gaseous CrCp(CO)(NO)⁺, doublet, cation of: carbonyl(cyclopentadienyl)(nitrosyl)chromium
functional: B2GP-PLYP-D3(BJ)//ωB97X-D3(BJ)
remark: the quartet is spin-contaminated, so the true gap may differ much; a ground state's spin is unsure
electronic energy of the quartet relative to the doublet: -0.03 eV